DFT results

| Formula | Theory | Remark | Reaction barrier referenced to the separately adsorbed reactants [eV] |
|---|---|---|---|
| CH3C(CH2)CHC(CH3)CH2O* + O* -> CH3C(CH)CHC(CH3)CH2O* + OH* on Ru (0001) | optB88-vdW//rev-vdW-DF2 | the same calculation in rev-vdW-DF2 missed its lab check | 1.48 |